Computed values

Compound  Symmetry  System  Functional  Remark  Result
a single Sb adatom at a close-packed step of Pt(100)  -  -  transition-state theory on r²SCAN+rVV10  this method missed its lab check on barriers; the program warned about an electronic state  rate per path of hopping along the step's foot (25 °C) 22 s⁻¹; rate per path of hopping along the step's foot (100 °C) 3800 s⁻¹; rate per path of hopping along the step's foot (250 °C) 1.4e+06 s⁻¹; rate per path of hopping along the step's foot (400 °C) 3.5e+07 s⁻¹
IrSi  Pnma  rhenium impurity atoms dissolved, rich limits set by the pure elements or spontaneous vacancies, ignoring other compounds  RPBE on r²SCAN geometries  not checked against measurements  equilibrium activation energy of diffusion as an interstitial, from its most stable site (Ir-rich) 3.43 eV; equilibrium activation energy of diffusion as an interstitial, from its most stable site (Si-rich) 4.76 eV
amorphous InGaZnO₄ with a low mass density of 5.24 g cm⁻³  -  In atom (bonded to 5 O; to 4 O without the defect; 3.94 Å from the defect) at an O vacancy with one H 3.7 Å away (charge -1; as H on metal; the missing O was bonded to 1 In and 2 Zn; the metals nearest to the vacant site are In at 1.7 Å, Zn at 1.8 Å, Zn at 1.9 Å, Zn at 2.5 Å and Zn at 3.2 Å)  HSE06 on r²SCAN geometries  such values missed their lab check, which had only other elements; a learned potential made the glass; metals trap two of the electrons, and in HSE06 such forms are almost never as stable as charge +1; the sign means little, as η is near 1  quadrupole coupling C_Q of ¹¹⁵In -201 MHz
alpha-Al₂O₃  -  pair made of a substitutional lanthanum impurity at the aluminum site and a substitutional yttrium impurity at the aluminum site, charge +1, spin 1/2, about C1 symmetry, nucleus: O with 4 Al at 1.86 to 1.98 Å, 2.61 Å from the atom with the most spin  HSE06 hybrid DFT  -  isotropic ¹⁷O hyperfine coupling a -2.49 MHz; axial ¹⁷O hyperfine coupling b (A∥ = a + 2b) -3.62 MHz; quadrupole coupling eQVzz/h of ¹⁷O 2.29 MHz; field-gradient asymmetry η 0.58; net spin on the atom (in its Voronoi cell) 0.018 electrons; net p spin on the atom (in its PAW sphere) 0.017 electrons
wurtzite ZnO with 4.17% Li and 4.17% Y on the cation sublattice  -  stress-free, one quasi-random Zn44Li2Y2O48 cell  r2SCAN meta-GGA  the same calculation in HSE06 missed its lab check  calculated band gap (counting any defect levels) 1.40 eV
reaction Si(SiH₃)F₂-SiH₃ + F⁻ (Si-Si cleavage, aqueous, Si cluster model)  -  1 further explicit water, etchant at 1 mol/L, associative path  B3LYP-D4/C-PCM  this method missed its lab check; rough, as its top isn't a saddle; with so few waters the barrier may be far off  Gibbs energy rise at 25 °C (between the two points that set ωB97M-V's barrier) 80.9 kJ/mol
gaseous GaCl2(hmds)  -  name: (bis(trimethylsilyl)amido)dichlorogallium  PBE0-D3(BJ)//ωB97X-D3(BJ)  -  vertical ionization energy 8.68 eV
amorphous multicomponent oxide with In, Ga and Zn cations in a mole ratio of 5:1:3  -  nearest metal to an H on metal at an O vacancy holding two H (charge +2)  r²SCAN ΔSCF  not checked against measurements; a learned potential made the glass; without the cell's charged background, about 0.2 eV higher per unit of positive charge; some sites include a lasting rearrangement of the glass  core-level In 3d binding-energy shift (relative to its element's mean in the defect-free film, mean over 5 sites where that is In) 0.28 eV; core-level In 3d binding-energy shift (relative to its element's mean in the defect-free film, lowest of 5 sites where that is In) 0.01 eV; core-level In 3d binding-energy shift (relative to its element's mean in the defect-free film, highest of 5 sites where that is In) 0.72 eV
amorphous In-Zn oxide (In:Zn = 1:1)  -  O atom (bonded to 1 In and 3 Zn; 3.52 Å from the defect) at interstitial H (charge -1; as a hydroxyl; nearest metals Zn at 2.5 Å, Zn at 2.7 Å, In at 2.8 Å, In at 2.8 Å and In at 3.0 Å)  LAK on r²SCAN geometries  such values missed their lab check; a learned potential made the glass; it may ionize in a larger cell; metals trap two of the electrons, and in HSE06 such forms are almost never as stable as charge +1  quadrupole coupling C_Q of ¹⁷O -3.10 MHz
c-In₂O₃  -  pair made of a substitutional magnesium impurity at the indium site and a substitutional tin impurity at the indium site, charge +1, spin 1/2, on the In site with 6 O at a mean 2.18 Å and the In site with 6 O at a mean 2.19 Å, about C1 symmetry, nucleus: In with 5 O at 2.09 to 2.19 Å, 2.6 Å from the atom with the most spin  HSE06 hybrid DFT  -  quadrupole coupling eQVzz/h of ¹¹⁵In -123 MHz; field-gradient asymmetry η 0.48; net spin on the atom (in its Voronoi cell) -0.004 electrons; net s spin on the atom (in its PAW sphere) -0.007 electrons; net p spin on the atom (in its PAW sphere) -0.006 electrons; net d spin on the atom (in its PAW sphere) 0.006 electrons
tetragonal rutile SnO₂  -  substitutional molybdenum impurity at the tin site, charge 0, spin 1, about C2h symmetry, nucleus: Sn with 6 O at 2.06 to 2.09 Å, 3.72 Å from the atom with the most spin, mean of 4 alike  HSE06 hybrid DFT  the isotropic part lacks core polarization  isotropic ¹¹⁹Sn hyperfine coupling a -102 MHz; axial ¹¹⁹Sn hyperfine coupling b (A∥ = a + 2b) -3.51 MHz
bromine incorporated at one Al lattice site 2.9 Å beneath the NiAl(100) surface (Al-terminated)  -  -  r²SCAN+rVV10 on rescaled rev-vdW-DF2 geometries  the same calculation in rev-vdW-DF2 missed its lab check on pure metals; run without spin, though it may be magnetic  segregation energy (from the like site 5.7 Å deep, negative if this site is favored) -0.35 eV